Simulation summary

Crystal, Space group, Case, Theory, Atomic volume [Å³/atom]
ordered CdGe0.5Si0.5P2, I-4, at 3 GPa, HISS, 20.8